DFT results

When the gas-phase reaction BMe2(SiH3) → BMe2 + SiH3 is calculated with CCSD(T)//PBE0-D3(BJ) (remark: not checked against measurements), the bond dissociation enthalpy at 298 K is 349.8 kJ/mol.
We ran CCSD(T)//PBE0-D3(BJ) on the gas-phase reaction BiH2Cl → BiH2 + Cl (remark: not checked against measurements) and found that its bond dissociation enthalpy at 298 K is 288.4 kJ/mol.
When the gas-phase reaction HfCl3(SMe) → HfCl3 + SMe is calculated with ωB97M(2)//PBE0-D3(BJ) (remark: not checked against measurements), the bond dissociation enthalpy at 298 K is 373.6 kJ/mol.
When the gas-phase reaction WF5(NEtMe) → WF5 + NEtMe is calculated with ωB97M(2)//PBE0-D3(BJ) (remark: not checked against measurements), the bond dissociation enthalpy at 298 K is 314.6 kJ/mol.
We ran PBE0-D3(BJ) on the gas-phase reaction VCl3(SMe) → VCl3 + SMe (remark: not checked against measurements) and found that its bond dissociation enthalpy at 298 K is 214.4 kJ/mol and its reaction entropy at 298 K and 1 bar is 163 J/(mol K).
We ran ωB97M(2)//PBE0-D3(BJ) on the gas-phase reaction Zn(Me-amd)2 → Zn(Me-amd) + Me-amd (Me-amd: N,N'-dimethylacetamidinato) (remark: not checked against measurements) and found that its bond dissociation enthalpy at 298 K is 366.5 kJ/mol.
When the gas-phase reaction Ti(NMe2)4(SMe2) → Ti(NMe2)4 + Me2S is calculated with CCSD(T)//PBE0-D3(BJ) (remark: not checked against measurements; a ligand is only loosely held), the bond dissociation enthalpy at 298 K is 19.2 kJ/mol.
We ran ωB97M-V//PBE0-D3(BJ) on the gas-phase reaction GeH3(OMe) → GeH3 + OMe (remark: not checked against measurements) and found that its bond dissociation enthalpy at 298 K is 353.7 kJ/mol, its Gibbs energy of reaction at 298 K and 1 bar is 307 kJ/mol, its Gibbs energy of reaction at 500 K and 1 bar is 275 kJ/mol and its Gibbs energy of reaction at 700 K and 1 bar is 244 kJ/mol.
When the gas-phase reaction SbCl2(OH) → SbCl2 + OH is calculated with PBE0-D3(BJ) (remark: not checked against measurements), the bond dissociation enthalpy at 298 K is 344.0 kJ/mol and the reaction entropy at 298 K and 1 bar is 149 J/(mol K).
We ran ωB97M(2)//PBE0-D3(BJ) on the gas-phase reaction NbF5(SMe2) → NbF5 + Me2S (remark: not checked against measurements) and found that its bond dissociation enthalpy at 298 K is 90.3 kJ/mol.
When the gas-phase reaction TeH(OMe) → TeH + OMe is calculated with ωB97M(2)//PBE0-D3(BJ) (remark: not checked against measurements; spin-orbit coupling is treated only roughly), the bond dissociation enthalpy at 298 K is 204.1 kJ/mol.
When the gas-phase reaction Mo(NtBu)2Cl2 → Mo(NtBu)2Cl + Cl is calculated with ωB97M-V//PBE0-D3(BJ), the bond dissociation enthalpy at 298 K is 400.8 kJ/mol, the Gibbs energy of reaction at 298 K and 1 bar is 356 kJ/mol, the Gibbs energy of reaction at 500 K and 1 bar is 325 kJ/mol and the Gibbs energy of reaction at 700 K and 1 bar is 293 kJ/mol.